{"formula": "monoclinic Hf2VS3Te3", "sg": "Cm", "case": "atomically thin sheet, 1 layer", "xc": "rev-vdW-DF2", "remark": "doubtful: the average over energy may be far from the value at the Fermi level itself, and can even change the other way", "DOS within ~0.2 eV of E_F [states/eV per atom]": 0.713}
{"formula": "trigonal Sn3CGe2", "sg": "P3m1", "case": "(11-20) slab, 4.1 Å film", "xc": "DFT (PBE)", "mean nearest-neighbour distance [Å]": 2.384, "slab thickness between the outermost nuclei [Å]": 3.259, "minimum atomic pair distance r_min [Å]": 2.097}
{"formula": "cubic yttrium aluminum fluoride YAl3F12", "sg": "Im-3m", "xc": "SevenNet-l3i5 (machine-learned potential)", "G_H [GPa]": 46.52, "Young's modulus E in the Hill approximation [GPa]": 121.4, "maximum phonon frequency at Γ (simulation cell) [cm-1]": 774.2, "enthalpy of mixing ΔH_mix from the Pm-3m end members YF3 and AlF3 [meV atom⁻¹]": 61.36, "polycrystalline Poisson's ratio ν (Hill average)": 0.305, "longitudinal wave velocity of the polycrystalline aggregate [km s⁻¹]": 7.572}
{"formula": "ZrSi2O6", "sg": "C222", "xc": "DFT (PBE)", "ΔH_f [eV/atom]": -2.87}